Simulation summary

- trigonal YOF, substitutional lead on the yttrium site: DFT (r2SCAN) N$_{unpaired}$ (q = +1) 0.0, N$_{unpaired}$ (q = 0) 1, N$_{unpaired}$ (q = -1) 0.0
- hexagonal La$_{2}$O$_{3}$ [#164], substitutional fluorine on the oxygen site neighboring substitutional zirconium on the lanthanum site, charge +1, spin 1/2, on the O site with 6 La at a mean 2.73 Å, about C1 symmetry, nucleus: La with 7 O at 2.34 to 2.78 Å, 6.39 Å from the atom with the most spin: DD-PBE0 on HSE06 geometries integrated spin magnetization in the atom's Voronoi volume 0.003 electrons
- the reaction ScCp2Cl* → ScCp2* + Cl* on Al/Sc-terminated Al3Sc(111) precovered with 15.3 Al per nm², 2.03 nm² cell: harmonic transition-state theory on optB88-vdW//rev-vdW-DF2 (remark: the same calculation in rev-vdW-DF2 missed its lab check on clean surfaces' barriers; the surface itself rearranges; the layer rearranges into a higher form than its reference, and a lower one may exist; only an estimate, as no saddle converged; may be too fast, as any rise to the separated fragments isn't counted) base-10 logarithm of the forward reaction rate constant in s⁻¹ at 200 °C 4.4, base-10 logarithm of the forward reaction rate constant in s⁻¹ at 300 °C 5.9, base-10 logarithm of the forward reaction rate constant in s⁻¹ at 400 °C 6.9, log10 of the fraction of gas-phase collisions with the surface that lead to reaction at 300 °C 0.0
- amorphous 3:2:1 indium-gallium-zinc oxide, O atom (bonded to 1 In, 2 Ga and 1 Zn; to 2 Ga and 1 Zn without the defect; 3.82 Å from the defect) at an O vacancy (charge +2; the missing O was bonded to 1 In, 2 Ga and 1 Zn; nearest metals Zn at 2.4 Å, Ga at 2.5 Å, In at 2.8 Å, Ga at 2.9 Å and Ga at 3.5 Å): LAK on r²SCAN geometries (remark: such values missed their lab check; a learned potential made the glass) electric quadrupole coupling constant C_Q of the O-17 nucleus 2.83 MHz
- amorphous gallium zinc oxide with an atomic Ga:Zn ratio of 1:1, Zn atom (bonded to 4 O; 3.52 Å from the defect) at interstitial H (charge +1; as a hydroxyl; nearest metals Ga at 2.4 Å, Zn at 2.4 Å, Ga at 3.0 Å, Zn at 3.1 Å and Zn at 3.5 Å): HSE06 on r²SCAN geometries (remark: such values missed their lab check; a learned potential made the glass) nuclear quadrupole coupling constant C_Q of ⁶⁷Zn -27.8 MHz
- a single Nb adatom at a B step (with a triangular microfacet) of Pt(111): transition-state theory on RPBE with PBEsol's prefactor (remark: the same calculation in r2SCAN+rVV10 missed its lab check on barriers; the adatom is metastable, as it's lower once it enters or rearranges the surface; the program warned about an electronic state) step-edge diffusion hop rate per path along the lower side of the step at 25 °C 16000 s⁻¹, step-edge diffusion hop rate per path along the lower side of the step at 100 °C 700000 s⁻¹, step-edge diffusion hop rate per path along the lower side of the step at 250 °C 5.2e+07 s⁻¹, step-edge diffusion hop rate per path along the lower side of the step at 400 °C 5.7e+08 s⁻¹
- am-Ga$_{2}$O$_{3}$, O atom (neighbours Ga at 1.86 Å (which has 4 O), Ga at 1.87 Å (4 O), Ga at 1.92 Å (4 O); 2.07 Å from the defect) at an O vacancy (charge +2; the missing O was bonded to 3 Ga; nearest metals Ga at 2.1 Å, Ga at 2.2 Å, Ga at 3.0 Å, Ga at 3.1 Å and Ga at 3.3 Å): DFT (r2SCAN) (remark: not checked against measurements; a learned potential made the glass; without the cell's charged background, about 0.2 eV higher per unit of positive charge; with the core hole its sign may differ) initial-state ΔBE(O 1s) vs. the O mean in the defect-free film 1.07 eV, initial-state O 1s core-level binding energy shift relative to the same atom in the defect-free structure 1.35 eV
- amorphous In-Ga-Zn oxide (In:Ga:Zn = 1:3:6), 14 O atoms (those within 4 Å of the defect) at an O vacancy holding one H (charge -1; as H on metal; the missing O was bonded to 1 In, 1 Ga and 2 Zn; nearest metals Zn at 1.6 Å, Zn at 1.8 Å, Ga at 2.2 Å, In at 2.3 Å and Zn at 2.6 Å): DFT (r2SCAN) (remark: not checked against measurements; a learned potential made the glass; it may ionize in a larger cell; metals trap two of the electrons, and in HSE06 such forms are almost never as stable as charge +1; without the cell's charged background, about 0.2 eV higher per unit of positive charge) initial-state contribution to the mean oxygen 1s binding-energy shift from the same atoms in the absence of the defect -0.19 eV
- supported cluster of 6 indium atoms on bare β-Mo$_{2}$N(001), most favorable adsorption geometry found, cluster unreacted with the surface: DFT-PBEsol (remark: the same calculation in r2SCAN+rVV10 missed its lab check; a larger cell may hold a lower, longer shape) energy gain per atom on clustering of isolated adatoms (positive if clustering is favorable) 0.08 eV, binding energy of one atom to the rest of the adsorbed cluster, relative to an isolated adatom (positive if bound) -0.04 eV, E$_{b}$/n relative to isolated gas-phase atoms (positive = bound) 3.29 eV, fragmentation energy, N → 4 + 2 atoms, both fragments adsorbed 0.23 eV, fragmentation energy, N → 3 + 3 atoms, both fragments adsorbed 0.07 eV
- InAlP$_{2}$ in the P-4m2 structure with 6.25% substitution of In by Ge (6.8×10²⁰ cm⁻³), atomically ordered alloy, neutral dopants on a regular lattice, r2SCAN cell of the dopant-free crystal, SOC off: DFT (r2SCAN) (remark: not checked against measurements) conduction valley energy at k = 0.21·Z (from Γ) relative to the CBM in the undoped host 0.134 eV, energy of the conduction valley at R relative to the band edge in the undoped host 0.267 eV
- Ir(C$_{2}$H$_{4}$NO$_{2}$)(H$_{2}$O)$_{4}$²⁺ (aq), octahedral, singlet, ligand bound by 1 amine N and 1 carboxyl O; ligand, in any protonation state: glycinate: ωB97M-V/SMD//B3LYP-D4 with no outer waters ε$_{HOMO}$ -9.904 eV, lowest unoccupied molecular orbital (LUMO) energy (state may be diffuse) 0.329 eV, continuum solvation free energy ΔG$_{solv}$ -1042.2 kJ mol⁻¹, electric dipole moment with respect to the center of mass 18.18 D
- first transition state in the aqueous cleavage of the Si-O bond of Si(CH3)(OH)2-OSiH3 (a cluster model of a low-k organosilicate) by acetic acid, 3 further explicit waters, etchant at 1 mol/L, associative path; at this point: Si-O forms and H transfer: B3LYP-D4/C-PCM Si-O bond distance (bond to the leaving group) 1.865 Å, modulus of the imaginary frequency ω$_{i}$ 440 cm⁻¹, forming Si–O bond distance 1.908 Å, attack angle relative to the bond to the leaving group 173 degrees